Simulation summary

Q: What does r2SCAN+U+rVV10 shifted to the HSE06 gap give for VICl (C2/m, no. 12)?
A: The photon energy at which the direct absorption coefficient reaches 1 μm⁻¹ is 3.87 eV, the theoretical offset of the absorption onset above the band gap is 0.14 eV, the photon energy at which the direct absorption coefficient reaches 10 μm⁻¹ is 4.27 eV, the direct absorption coefficient at 589 nm is 0.00 per μm and the ideal solar cell efficiency for a 0.5 μm thick absorber with direct absorption only is 0.2 %.